{"compound": "B3 AlAs", "system": "vacant Al site (Va_Al), spin magnetic moments of 2 and 3 μB in charge states +1 and 0, respectively, metastable in charge state +1", "method": "HISS + one-dimensional multiphonon theory with HSE06 coupling", "remark": "the same atoms are lower as another defect; may be a broken-symmetry spin state; the spin is unsure; such values missed their lab check badly, and real capture can be far faster", "direct multiphonon capture cross-section at 300 K (hole capture at charge 0) [cm²]": 2.6e-14}
{"compound": "pristine (001) facet of m-HfO2", "system": "Cl atom (bonded to B, and to 2 Hf of the surface; one of 2 alike) of intact adsorbed BCl3, surface coverage 0.95 nm⁻²", "method": "HSE06 ΔSCF on r2SCAN+rVV10 geometries", "remark": "its lab check passed, but had no case like this; the surface is metastable, as it has a lower form; at best metastable, as a reacted form is lower; a bond of the surface opens", "core-level Cl 2p3/2 binding energy (from the vacuum level of the adsorbate-free surface, calibrated to one measured line) [eV]": 205.23}
{"compound": "reaction Mo((CH3)3CN)2(N(CH3)2)2* → Mo((CH3)3CN)2(CH3NCH2)(N(CH3)2)* + H* on Mo(321) precovered with 9.0 NH per nm²", "system": "in-plane cell area 1.67 nm²", "method": "optB88-vdW//rev-vdW-DF2", "remark": "the same calculation in rev-vdW-DF2 missed its lab check on clean surfaces' barriers; the layer rearranges into a higher form than its reference, and a lower one may exist; the search may have missed a lower arrangement of the layer; any barrier to entering the layer is left out", "energy of the transition state relative to the gas-phase reactant [eV]": -1.61}
{"compound": "wurtzite AlN", "space_group": "P63mc", "system": "Zn on Al's site next to a vacancy of Al, charge 0, spin 1, about Cs symmetry, nucleus: Al with 4 N at 1.85 to 1.90 Å, 4.66 Å from the atom with the most spin, mean of 2 alike", "method": "DD-PBE0 on HSE06 geometries", "remark": "the ground state is unsure; may be spin-contaminated; the isotropic part lacks core polarization", "isotropic ²⁷Al hyperfine coupling a [MHz]": 14.5, "axial ²⁷Al hyperfine coupling b (A∥ = a + 2b) [MHz]": -0.76}